Crystal; System; Theory; Remark; Result
bare Mo(110); "reaction Ru(tmm)(CO)3 → C7H5O3Ru* + H* (by C-H scission; Ru(tmm)(CO)3 = tricarbonyl(trimethylenemethane)ruthenium) at a full inhibitor layer of acetylacetone (enol) (bound by Hacac → C5H7O2* + ½ H2; 3.3 per nm²), less one molecule per cell,, 1.54 nm² cell"; r2SCAN+rVV10; -; "atoms-in-molecules (AIM) charge of the reacting C atom at the transition state -0.53 e; atoms-in-molecules (AIM) charge of the reacting H atom at the transition state -0.11 e"
α-cristobalite SiO2(101) with 4.9 single silanols per nm²; "reaction O-SiHMe2* + H → O-SiHMe(CH2)* + H2 (hydrogen abstraction by a radical; following O-H* + SiH2Me2 → O-SiHMe2* + H2; the grafted Si is bonded to one O of the surface), 1.63 nm² cell"; r2SCAN+rVV10; charges from the smooth valence density; AIM charge of the reacting C atom in the transition structure -0.81 e
stepped 4H-SiC(0001̄) surface with bilayer steps, H-terminated except at the reaction site; "reaction H2O(g) → OH* + H* (dissociative adsorption; OH goes to the Si atom and H to the C atom) at an atom of a step's edge and a top atom bonded to it (bare Si and bare C), lateral cell area of 2.62 nm²"; r2SCAN+rVV10; -; "Bader partial charge of the reacting carbon atom at the transition state -2.77 e; Bader partial charge of the reacting silicon atom at the transition state 2.96 e; Bader partial charge of the reacting oxygen atom at the transition state -1.31 e; Bader partial charge of the reacting hydrogen atom at the transition state 0.56 e"
bare Ru(0001) surface; "reaction HfCp(OMe)3 → C8H13HfO3* + H* (by C-H scission; HfCp(OMe)3 = (cyclopentadienyl)trimethoxohafnium) at a full inhibitor layer of bis(dimethylamino)dimethylsilane (bound by SiMe2(NMe2)2 → SiC6H17N2* + ½ H2; 1.9 per nm²), slab cell with a surface area of 1.57 nm²"; r2SCAN+rVV10; an unconfirmed saddle; "atoms-in-molecules (AIM) charge of the reacting C atom at the transition state 0.39 e; atoms-in-molecules (AIM) charge of the reacting H atom at the transition state -0.06 e"
bare W(110) surface; "reaction Hf(MeCp)2Me(OMe) → C14H19HfO* + H* (by C-H scission; Hf(MeCp)2Me(OMe) = methoxo(methyl)bis(methylcyclopentadienyl)hafnium) at a full inhibitor layer of bis(dimethylamino)dimethylsilane (bound by SiMe2(NMe2)2 → SiC4H12N* + C2H6N*; 1.3 per nm²), slab cell with a surface area of 1.48 nm²"; r2SCAN+rVV10; the inhibitors move aside, over an unknown barrier; "atoms-in-molecules (AIM) charge of the reacting C atom at the transition state 0.40 e; atoms-in-molecules (AIM) charge of the reacting H atom at the transition state -0.20 e"